First-principles data

a single W adatom on 1 ML pseudomorphic Ru/Cu(111) was studied in GGA-PBEsol (remark: the adatom is metastable, as it's lower once it enters or rearranges the surface; the adatom is partly embedded, or the surface buckles under it; the added element's arrangement is assumed), where its exchange-reaction energy with a surface atom equals -0.724 eV.

a single Ta atom adsorbed on Mo(100) was studied in GGA-PBEsol, where its exchange-reaction energy with a surface atom equals -0.277 eV.

Within r²SCAN+rVV10, a single Nb atom adsorbed on Al(100) (remark: the adatom is metastable, as it's lower once it enters or rearranges the surface; functionals disagree on its spin) is found to have an exchange-reaction energy with a surface atom of -1.834 eV.

Within GGA-PBEsol, a single Si atom adsorbed on Rh(110) is found to have an exchange-reaction energy with a surface atom of 0.211 eV.

Within r²SCAN+rVV10, a lone Ru atom adsorbed on Au(111) with both in-plane lattice constants expanded by 3% (remark: the adatom is metastable, as it's lower once it enters or rearranges the surface) is found to have an exchange-reaction energy with a surface atom of -0.800 eV.

Within GGA-PBEsol, a lone W atom adsorbed on Pt(111) with both in-plane lattice constants expanded by 3% (remark: the adatom is metastable, as it's lower once it enters or rearranges the surface) is found to have an exchange-reaction energy with a surface atom of -1.746 eV.